Computed values

r2SCAN run on NbTaSb4 (space group Cm, monoclinic) finished: D(EF) = 0.11 per eV per atom
r2SCAN run on GaRhRuCr (space group F-43m, cubic) finished: D(EF) = 0.024 per eV per atom
r2SCAN+rVV10 run on Ba8Sb5Te (space group I-4, tetragonal) finished: D(EF) = 0.71 per eV per atom
r2SCAN run on InPt4Sc3 (space group Pmma, orthorhombic) finished: D(EF) = 0.45 per eV per atom
r2SCAN run on K2MgZn3F12 (space group R-3m) finished: D(EF) = 0.27 per eV per atom
r2SCAN run on Ag2Mg3Ba4 (space group C2/m, monoclinic) finished: D(EF) = 0.76 per eV per atom
r2SCAN run on AlGaZnHf (space group Pmmm, orthorhombic) finished: D(EF) = 0.22 per eV per atom
r2SCAN run on Pt2Sc2Ca (space group I4/mmm, tetragonal) finished: D(EF) = 0.68 per eV per atom
r2SCAN run on Y5Pd2Ga (space group I4/mcm) finished: D(EF) = 0.96 per eV per atom
r2SCAN run on Ga4Cu15Si (space group P4/mmm, tetragonal) finished: D(EF) = 0.26 per eV per atom
r2SCAN run on Ru2FeNb3 (space group Cmmm, orthorhombic) finished: D(EF) = 0.55 per eV per atom
r2SCAN run on ZrSc2Y (space group C2/m, monoclinic) finished: D(EF) = 1.06 per eV per atom
r2SCAN run on SnGa4Zn (space group P6/mmm, hexagonal) finished: D(EF) = 0.42 per eV per atom
r2SCAN run on Rh9VNb2 (space group P4/mmm, tetragonal) finished: D(EF) = 0.49 per eV per atom
r2SCAN+rVV10 run on Cs3Ag2HgCl9 (space group P-3m1) finished: D(EF) = 0.22 per eV per atom
r2SCAN run on SnAg6Ca12 (space group Im-3, cubic) finished: D(EF) = 0.74 per eV per atom
r2SCAN run on CuPt6Rh2 (space group C2/m, monoclinic) finished: D(EF) = 1.15 per eV per atom
r2SCAN run on Sn2NbTi5 (space group P-4m2, tetragonal) finished: D(EF) = 0.92 per eV per atom
r2SCAN run on MgHfIrZn (space group F-43m) finished: D(EF) = 0.51 per eV per atom
r2SCAN run on Ca4MgZn (space group P4/mmm) finished: D(EF) = 0.82 per eV per atom
r2SCAN run on ZnNiY2Si2 (space group Pmm2, orthorhombic) finished: D(EF) = 0.52 per eV per atom
r2SCAN run on Au5Zn2Al3 (space group P-1) finished: D(EF) = 0.27 per eV per atom
r2SCAN run on Zn4Pd4Mg3 (space group I4/mmm, tetragonal) finished: D(EF) = 0.32 per eV per atom
r2SCAN run on Pd3Mo (space group I4/mmm, tetragonal) finished: D(EF) = 0.67 per eV per atom